Computed values

SnGaZn₅ [P4/mmm, #123]; PBEsol; formation energy per atom 0.14 eV atom⁻¹
cooperite (PtS), ε = -1.5% along [100], all other strain components zero; GFN1-xTB (tight binding); minimum optical phonon frequency ω_min at the Γ point (imaginary modes negative) 75.96 1/cm
Ga₂ZnSe₂Te₂ [P1, #1]; PBEsol; me* 0.12 m_e
SrAg₄P₂ [R3̄m, #166]; HSE06; D(E) averaged from about 0.2 eV below to about 0.2 eV above EF 0.030 states/eV per atom; VRH shear modulus G 26.47 GPa; VRH Young's modulus 70.35 GPa; C11 128.0 GPa; C12 63.33 GPa; C13 36.63 GPa